DFT results

B5AlN6 [R3], +1% uniaxial strain along [0001] | PBE | strain-induced change in total energy: 1.383 meV/atom | uniaxial stress σ (positive in tension): 6.508 GPa
rhombohedral SnGeBi₂Te₅ [R3m], +4.5% shear, axes [11̄00] and [0001] | rev-vdW-DF2 | strain-induced change in total energy: 0.768 meV/atom | shear stress: -0.031 GPa
trigonal Ga₃Al₃As₅Sb [P3m1], (0001) in-plane biaxial strain of +1% | PET-OMat-S (machine-learned potential) | strain-induced change in total energy: 2.183 meV/atom | mean biaxial stress (tension positive): 1.373 GPa
monoclinic Zn₂InAl₃O₈ [Cm], (010) in-plane biaxial strain of -3% | PBE | strain-induced change in total energy: 17.56 meV/atom | mean biaxial stress (tension positive): -8.581 GPa